Formula & System & Functional & Remark & Result \\
\hline
interstitial C near the interface of amorphous Al2O3 on amorphous InGaZn4O7 & 3.5 Å into the amorphous InGaZn4O7 from interface 2, bonded to 3 O at charge +4, bonded to 1 In + 2 O at charge +2 & TASK & one site in one model; includes a wider rearrangement of the stack; not converged with the cell's size; the same calculation in HSE06 missed its lab check & transition level above valence band of amorphous InGaZn4O7 (+4/+2) 1.07 eV \\
Ga_Hf near the a-HfO2/a-InGaZn4O7 interface & at a depth of 0.4 Å in amorphous HfO2 from interface 2, 7-fold coordinated by O & TASK & one site in one model; a metastable level in HSE06; the same calculation in HSE06 missed its lab check & transition level above valence band of amorphous InGaZn4O7 (0/-1) 0.07 eV \\